crystal & space group & theory & theoretical bandgap difference (lowest direct − fundamental, DD-RSH-CAM) [eV] \\
\hline
BaSrYTaO6 & R3 & DD-RSH-CAM with spin-orbit coupling & 0.12 \\